Computed values

1. Fe2Ni5Ga (space group Fmmm), (012) surface: r2SCAN work function 4.9 eV
2. orthorhombic Nb<sub>6</sub>Si<sub>5</sub>(121) surface (space group Ibam, #72): r2SCAN work function 4.0 eV
3. MnAlSi (space group I4mm), (110) surface, no spin: r2SCAN work function 4.3 eV
4. tetragonal TbB<sub>2</sub>C<sub>2</sub>(101) surface (space group P4/mbm, #127): r2SCAN work function 2.8 eV
5. Ta2Ga (space group I4/mcm), (312) surface: r2SCAN work function 4.3 eV
6. orthorhombic CrTeBr(001) surface (space group Pmmn, #59): r2SCAN+rVV10 work function 5.8 eV
7. monoclinic Ca<sub>2</sub>Au<sub>7</sub>Al<sub>3</sub>(001) surface (space group P2/m, #10): r2SCAN work function 4.5 eV
8. tetragonal Ag<sub>4</sub>TeSe<sub>5</sub>(321) surface (space group I4/m, #87): r2SCAN+rVV10 work function 5.3 eV
9. rhombohedral Pd<sub>3</sub>Se<sub>2</sub>(10-11) surface (space group R32, #155): r2SCAN work function 4.9 eV
10. trigonal Fe<sub>2</sub>Co<sub>3</sub>Ge(11-20) surface (space group P-3m1, #164): r2SCAN work function 4.8 eV
11. cubic CaPb<sub>3</sub>(221) surface (space group Pm-3m, #221): r2SCAN work function 3.5 eV
12. tetragonal PrFeGe<sub>3</sub>(100) surface (space group I4mm, #107): r2SCAN work function 3.8 eV
13. tetragonal FeCo<sub>4</sub>(310) surface (space group I4/m, #87): r2SCAN work function 4.8 eV
14. NdAl2Ge2 (space group P-3m1), (10-11) surface: r2SCAN+rVV10 work function 3.5 eV
15. orthorhombic Y<sub>3</sub>Rh<sub>6</sub>Ga<sub>5</sub>(021) surface (space group Pmmn, #59): r2SCAN work function 4.0 eV
16. orthorhombic BaCuSn<sub>2</sub>(100) surface (space group Cmcm, #63): LDA work function 3.5 eV